Task: estimate the a learned potential, on a structure that the potential relaxed and DFT didn't result for Sr₄CaSi₂HI in I4/mcm, no. 140.
Answer: V_MLIP (MLIP-relaxed geometry, not DFT-relaxed) 30.32 A^3/atom, formation energy from a machine-learning potential on its own relaxed structure without DFT relaxation -0.655 eV/atom and ΔE_MLIP vs. competing phases (MLIP-relaxed, not DFT-relaxed) 111 meV per atom

Task: estimate the r²SCAN result for Ti2TcFe in P4/mmm.
Answer: G-modulus 59 GPa and modulus of elasticity in tension 157 GPa

Task: estimate the r²SCAN result for the lithium boride LiB₄ in I4₁/amd, no. 141.
Answer: net magnetic moment μ 0.0 μB/atom

Task: estimate the r²SCAN, from the Fermi surface result for VRu3Ir2 in Cmcm.
Answer: mean plasma energy ħω_p 4.45 eV

Q: What does r²SCAN give for the (101) surface of magnesium cadmium telluride Mg₂CdTe₃ in Cc, no. 9?
A: The surface formation energy is 0.3 J m-2.

Q: What does r²SCAN give for the potassium lithium vanadium sulfide KLi₂VS₄ in I4̄2m, no. 121?
A: The cell volume per atom is 23 A^3/atom.

Task: estimate the r²SCAN+rVV10 result for LiZn6AlO8 in Pmn21.
Answer: G-modulus 44 GPa and modulus of elasticity in tension 119 GPa

Task: estimate the r²SCAN result for SrPbIn2Ge8N14 in P1.
Answer: cell volume per atom 13 A^3/atom

Task: estimate the a calculation of effective masses (r²SCAN on HSE06's structure, without spin-orbit coupling) result for BaCaHfO4 in Pnma.
Answer: magnitude of the exchange splitting of the conduction band edge 0.00 eV, CB to CB+1 separation ΔE at the CBM k-point 0.09 eV, smallest energy separation to the next band among states near the valence band maximum 0.00 eV, smallest principal effective mass of holes 3.38 m₀, hole effective mass in the heaviest direction 13.31 m₀ and energy separation between the VBM and the opposite-spin valence band edge 0.00 eV

Q: What does r²SCAN give for BaLaAlTiO₆ in F4̄3m, no. 216?
A: The calculated density is 6.29 g/cm³, the energy above the lowest-energy combination of other phases is 55 meV per atom and the cohesive energy is 6.58 eV/atom.

Q: What does r²SCAN+rVV10 give for ZnInAl₂AsSe₄ in C2, no. 5?
A: The K0 is 49 GPa.

Q: What does HSE06 with spin-orbit coupling give for Ba₃SiTeSe₄ in I4/mcm, no. 140?
A: The computed band gap is 2.2 eV.

Q: What does HSEsol give for the strontium beryllium oxide SrBe₃O₄ in P6̄2c, no. 190?
A: The computed band gap is 5.7 eV.

Q: What does r²SCAN give for a dilute solid solution of calcium in calcium yttrium boride CaY₇B₁₆ in P6/mmm, no. 191?
A: The enthalpy of solution of the dopant is 1.34 eV, the dopant solution energy at the solubility limit is 1.34 eV, the change in supercell volume induced by a single dopant atom is 0.2 Å3 and the solute-vacancy binding energy is 0.20 eV.

Task: estimate the r²SCAN result for La₄Cu₄O₄SeS₃ in P4mm, no. 99.
Answer: computed band gap 1.9 eV

Task: estimate the r²SCAN result for the (111) surface of cubic Sc2O3 in Ia-3.
Answer: ionization energy 6.4 eV